First-principles data

[TASK] an O vacancy with added 2 H near the interface of amorphous HfO2 on amorphous InGaZn4O7, 0.2 Å into the amorphous HfO2 from interface 1 (remark: one site in one model; shallow levels aren't counted; the passivant doesn't stay bonded at the defect; the defect moves or rebonds away from this site): stable defect charge from VBM to CBM of amorphous InGaZn4O7 = 4 e